Calculated properties

orthorhombic Mg2ZrZn4 in Immm; DFT-r2SCAN (remark: metallic, and in good metals electrons carry most of the heat); bulk over shear modulus 1.91; longitudinal sound speed 4.87 km/s; transverse sound speed 2.70 km/s; mean sound speed 3.01 km/s; Debye temperature 346 K; minimum lattice thermal conductivity 0.85 W/(m K)
TiVCo in Cmcm; DFT-r2SCAN; mean Bader basin volume (Ti) 10.2 Å³; mean Bader basin volume (V) 13.0 Å³; mean Bader basin volume (Co) 16.7 Å³
rhombohedral CrV3Se6 in R3; DFT-r2SCAN; plasma frequency 0.79 eV; rms Fermi velocity 0.84 ×10⁵ m/s; resistivity times mean free path 71.6 ×10⁻¹⁶ Ω m²; spin polarisation of current 95 %
orthorhombic Y3Sc in Imm2; DFT-r2SCAN; magnetisation 0.25 T; spin polarisation at Fermi level 0.0 %
tetragonal SrLa5 in P4/mmm; DFT-r2SCAN; absorption of a small sphere in water (400 to 700 nm) 18 μm²/μm³; absorption of a small sphere in water (700 to 1350 nm) 3.9 μm²/μm³
monoclinic Li4CoMnO6 in C2; r2SCAN+U; field gradient Vzz (Co) -18.2 ×10²¹ V/m²; field gradient's asymmetry (Co) 0.03; quadrupole coupling size (Co) 185 MHz; highest NQR line (Co) 39.6 MHz; field gradient Vzz (Mn) 1.45 ×10²¹ V/m²; field gradient's asymmetry (Mn) 0.18
rhombohedral PbMgS2 in R-3m; DFT-r2SCAN; computed band gap 1.14 eV
monoclinic Cu2Ga2TeSe3 in C2; DFT-r2SCAN; band centre from the valence band top (filled shells, Te 5s) -11.77 eV; electrons per atom (filled shells, Te 5p) 4.4; band centre from the valence band top (filled shells, Te 5p) -3.27 eV; electrons per atom (filled shells, Se 4p) 4.6; band centre from the valence band top (filled shells, Se 4p) -3.90 eV
hexagonal Cs6AmS4 in P6_3mc; r2SCAN+rVV10; net moment 0.00 μB/atom
tetragonal Bi2Cu2InO4S2 in I4/mmm; r2SCAN+rVV10; plasma frequency 1.72 eV; rms Fermi velocity 2.78 ×10⁵ m/s; resistivity times mean free path 47.5 ×10⁻¹⁶ Ω m²; lowest plasma frequency 0.31 eV; highest plasma frequency 2.10 eV; resistivity times mean free path along best axis 32.2 ×10⁻¹⁶ Ω m²
rhombohedral Ba2Rh3Ge in R-3m; DFT-r2SCAN; resistivity times mean free path along worst axis 19.2 ×10⁻¹⁶ Ω m²
orthorhombic RbSnGeTe3 in Cmcm; r2SCAN+rVV10; band centre from the Fermi level (filled shells, Ge 4s) -8.75 eV; electrons per atom (filled shells, Ge 4p) 2.4; electrons per atom (filled shells, Te 5s) 1.8; band centre from the Fermi level (filled shells, Te 5s) -11.28 eV; electrons per atom (filled shells, Te 5p) 4.4; band centre from the Fermi level (filled shells, Te 5p) -2.70 eV
monoclinic AgPSe4 in C2/c; r2SCAN+rVV10; mean Bader charge (Ag) 0.35 e; mean Bader charge (P) 0.51 e; mean Bader charge (Se) -0.22 e
Na2MgSiO4 in Pna21; DFT-r2SCAN; computed least direct gap 4.60 eV
orthorhombic ZrCoAl4 in Pmma; DFT-r2SCAN; wavelength (dip in reflectance) 490 nm; reflectance (dip in reflectance) 49 %
monoclinic NbTcS4 in Pm; r2SCAN+rVV10 shifted to the HSE06 gap; computed onset above band gap 0.97 eV; onset of direct absorption at 10 per μm 2.02 eV; efficiency of an ideal solar cell 0.5 μm thick by direct absorption 10.0 %